First-principles data

- intermetallic MoAg [No. 129]: AM05 formation energy 0.42 eV per atom
- LaYCu2O4 [P2/m]: GGA-PBEsol (remark: doubtful: it relaxed to a cell whose proportions differ from the given one's by over 8%) formation energy -2.36 eV per atom